First-principles data

Crystal  Space group  System  Functional  Result
CaCu₂MnO₆  No. 12  double counting: following, kelvin: 600  PBEsol+DMFT at 600 K  relative DMFT spectral weight of the magnetic ions at the poorer gap edge (taken as 0 for no gap or a gap set by a wide band) 32 %
Cr₂Cs₅Lu₃S₁₀  No. 166  -  r²SCANh  E_g (r2SCANh) 2.36 eV; r²SCANh direct–fundamental gap difference 0.04 eV